Simulation summary

| formula | method | remark | rate per path of descending the step by exchange (25 °C) [s⁻¹] | rate per path of descending the step by exchange (100 °C) [s⁻¹] | rate per path of descending the step by exchange (250 °C) [s⁻¹] | rate per path of descending the step by exchange (400 °C) [s⁻¹] |
|---|---|---|---|---|---|---|
| stepped Rh(100) surface with a single Mo adatom at a close-packed step | transition-state theory on RPBE with PBEsol's prefactor | the same calculation in r2SCAN+rVV10 missed its lab check on barriers; the prefactor is assumed, and may be tenfold off | 70000 | 2.4e+06 | 1.3e+08 | 1.2e+09 |